DFT results

Calculations on [WO₂F₂(OH)₂]2− in water (distorted octahedral, singlet) with ωB97M-V/SMD//B3LYP-D4 with no outer waters yield a W–F Wiberg bond index of 0.38, a Wiberg index of the tungsten–oxo bond of 1.55 and a Wiberg index for the tungsten–hydroxide bond of 0.67.